First-principles data

Substitutional Rh on the Ga site in alpha-gallium nitride (1E20 defects/cc, defect charge +2, free-carrier scattering off) was studied in HSE06 (partly with r2SCAN force constants) + T-matrix and Boltzmann transport (remark: the same calculation in r2SCAN missed its lab check on dopants that give free carriers; the defect's scattering is probably a little low; from a small supercell, whose images affect the defect strongly), where its average phonon-defect scattering rate at 1 THz due to force-constant changes only equals 0.018 ns⁻¹, its average phonon-defect scattering rate at 1.5 THz due to force-constant changes only equals 0.10 ns⁻¹, its average phonon-defect scattering rate at 2 THz due to force-constant changes only equals 0.38 ns⁻¹, its average phonon-defect scattering rate at 3 THz due to force-constant changes only equals 3.0 ns⁻¹, its average phonon-defect scattering rate at 4 THz due to force-constant changes only equals 45 ns⁻¹ and its average phonon-defect scattering rate at 6 THz due to force-constant changes only equals 48 ns⁻¹.